Simulation summary

PBE0 gives the Ga-C pair (Ga_Al–C_O) in sapphire (Al₂O₃) a complex binding energy (energy released on pairing) for (C_O-Ga_Al) (q = 0) formed from C_O (q = 0) + Ga_Al (q = 0) of 0.30 eV.

r2SCAN meta-GGA gives the Ca-C pair (Ca_Hf–C_O) in monoclinic HfO₂ (P2₁/c) (remark: the host may rearrange around C_O–Ca_Hf(+1)) a complex binding energy (energy released on pairing) for (C_O-Ca_Hf) (q = +1) formed from C_O (q = +3) + Ca_Hf (q = -2) of 2.10 eV.

r2SCAN meta-GGA gives the O-Be pair (Oᵢ–Be_Si) in 4H-SiC (remark: Be_Si–O_i can rearrange into a lower defect) a complex binding energy (energy released on pairing) for (Be_Si-Oᵢ) (q = 0) formed from Be_Si (q = -1) + Oᵢ (q = +1) of 2.34 eV, a complex binding energy (energy released on pairing) for (Be_Si-Oᵢ) (q = -1) formed from Be_Si (q = -1) + Oᵢ (q = 0) of 1.55 eV and a complex binding energy (energy released on pairing) for (Be_Si-Oᵢ) (q = -2) formed from Be_Si (q = -2) + Oᵢ (q = 0) of 0.89 eV.

HSE06 hybrid DFT predicts that Zn on In's site next to a vacancy of In in bixbyite In2O3 (Ia-3) (remark: the host may rearrange around Zn_In–v_In(0); the host may rearrange around v_In(+1)) has a complex binding energy (energy released on pairing) for (Zn_In-Vac_In) (q = 0) formed from Zn_In (q = -1) + Vac_In (q = +1) of 1.35 eV.

r2SCAN meta-GGA predicts that the F-Al pair (Fᵢ–Al_Si) in quartz (SiO₂) (P3₂21) (remark: Al_Si–F_i(0) can rearrange into a lower defect; Al_Si–F_i can rearrange into a lower defect; F_i can rearrange into a lower defect) has a complex binding energy (energy released on pairing) for (Al_Si-Fᵢ) (q = 0) formed from Al_Si (q = 0) + Fᵢ (q = 0) of 0.95 eV.

r2SCAN meta-GGA predicts that Ca on Ga's site next to P on N's site in wurtzite GaN (P63mc) (remark: Ca_Ga–P_N can rearrange into a lower defect) has a complex binding energy (energy released on pairing) for (Ca_Ga-P_N) (q = +1) formed from Ca_Ga (q = 0) + P_N (q = +1) of 0.38 eV, a complex binding energy (energy released on pairing) for (Ca_Ga-P_N) (q = 0) formed from Ca_Ga (q = 0) + P_N (q = 0) of 0.00 eV and a complex binding energy (energy released on pairing) for (Ca_Ga-P_N) (q = -1) formed from Ca_Ga (q = -1) + P_N (q = 0) of -0.50 eV.

PBE0 predicts that Si on La's site next to interstitial O in hexagonal La2O3 (P-3m1) has a complex binding energy (energy released on pairing) for (Si_La-Oᵢ) (q = +2) formed from Si_La (q = +1) + Oᵢ (q = +1) of 0.33 eV, a complex binding energy (energy released on pairing) for (Si_La-Oᵢ) (q = +1) formed from Si_La (q = +1) + Oᵢ (q = 0) of -0.19 eV and a complex binding energy (energy released on pairing) for (Si_La-Oᵢ) (q = -1) formed from Si_La (q = +1) + Oᵢ (q = -2) of 1.04 eV.

HSE06 hybrid DFT gives Al on Si's site next to S on Si's site in diamond cubic Si (Fd-3m) a complex binding energy (energy released on pairing) for (Al_Si-S_Si) (q = +1) formed from Al_Si (q = -1) + S_Si (q = +2) of 1.62 eV and a complex binding energy (energy released on pairing) for (Al_Si-S_Si) (q = 0) formed from Al_Si (q = -1) + S_Si (q = +1) of 1.24 eV.

r2SCAN meta-GGA gives As on Ge's site next to a vacancy of Ge in rutile GeO2 (P42/mnm) (remark: the host may rearrange around As_Ge–v_Ge(0); As_Ge–v_Ge can rearrange into a lower defect; the host may rearrange around v_Ge(-1); v_Ge can rearrange into a lower defect) a complex binding energy (energy released on pairing) for (As_Ge-Vac_Ge) (q = 0) formed from As_Ge (q = +1) + Vac_Ge (q = -1) of 0.97 eV.

HSE06 hybrid DFT gives the Zn-F pair (Zn_Sn–F_O) in rutile SnO₂ (P4₂/mnm) a complex binding energy (energy released on pairing) for (F_O-Zn_Sn) (q = +1) formed from F_O (q = +1) + Zn_Sn (q = 0) of 0.72 eV, a complex binding energy (energy released on pairing) for (F_O-Zn_Sn) (q = 0) formed from F_O (q = +1) + Zn_Sn (q = -1) of 1.20 eV and a complex binding energy (energy released on pairing) for (F_O-Zn_Sn) (q = -1) formed from F_O (q = +1) + Zn_Sn (q = -2) of 1.46 eV.

HSE06 hybrid DFT predicts that the Al-Al pair (Al_Zr–Al_Zr) in monoclinic ZrO₂ (P2₁/c) (remark: the host may rearrange around Al_Zr–Al_Zr(+1); a lower state of Al_Zr–Al_Zr(+1) may be missing; the host may rearrange around Al_Zr(+1)) has a complex binding energy (energy released on pairing) for (Al_Zr-Al_Zr) (q = +1) formed from Al_Zr (q = 0) + Al_Zr (q = +1) of 2.40 eV.

r2SCAN meta-GGA gives the Zn-Si pair (Zn_Ga–Si_Ga) in zinc-blende GaP a complex binding energy (energy released on pairing) for (Si_Ga-Zn_Ga) (q = 0) formed from Si_Ga (q = +1) + Zn_Ga (q = -1) of 0.36 eV.

HSE06 hybrid DFT predicts that the Ge-Be pair (Ge_Ga–Be_Ga) in beta-Ga₂O₃ (C2/m) has a complex binding energy (energy released on pairing) for (Be_Ga-Ge_Ga) (q = +1) formed from Be_Ga (q = 0) + Ge_Ga (q = +1) of 0.09 eV and a complex binding energy (energy released on pairing) for (Be_Ga-Ge_Ga) (q = 0) formed from Be_Ga (q = -1) + Ge_Ga (q = +1) of 0.44 eV.

HSE06 hybrid DFT gives Sr on Hf's site next to Ti on Hf's site in HfZrO4 (Pc) (an ordered alloy) (remark: the host may rearrange around Sr_Hf–Ti_Hf(+1); a lower state of Sr_Hf–Ti_Hf(+1) may be missing; the host may rearrange around Sr_Hf(+2); the host may rearrange around Ti_Hf(+2)) a complex binding energy (energy released on pairing) for Fermi level at the host's own trapped hole's level of 0.18 eV.

HSE06 hybrid DFT gives the vacancy-vacancy pair (Vac_O–Vac_In) in indium gallium zinc oxide (InGaZnO₄) (P2/m) (ordered mixed crystal) (remark: the host may rearrange around v_In–v_O(+2); a lower state of v_In–v_O(+2) may be missing; the host may rearrange around v_In(0)) a complex binding energy (energy released on pairing) for E_F at the VBM of 1.16 eV.

HSE06 hybrid DFT gives the Nb-F pair (Nb_Mo–F_S) in molybdenite (MoS₂) (P6₃/mmc) a complex binding energy (energy released on pairing) for E_F at the VBM of 0.86 eV, a complex binding energy (energy released on pairing) for E_F at midgap of 0.69 eV, a complex binding energy (energy released on pairing) for E_F at the CBM of 0.29 eV and a complex binding energy (energy released on pairing) for neutral pair from neutral constituents of 1.41 eV.

HSE06 hybrid DFT predicts that the H-C pair (Hᵢ–C_N) in beta-Si₃N₄ (P6₃/m) has a complex binding energy (energy released on pairing) for (C_N-Hᵢ) (q = +2) formed from C_N (q = +1) + Hᵢ (q = +1) of -0.85 eV, a complex binding energy (energy released on pairing) for (C_N-Hᵢ) (q = 0) formed from C_N (q = -1) + Hᵢ (q = +1) of 2.19 eV and a complex binding energy (energy released on pairing) for (C_N-Hᵢ) (q = -2) formed from C_N (q = -1) + Hᵢ (q = -1) of -0.34 eV.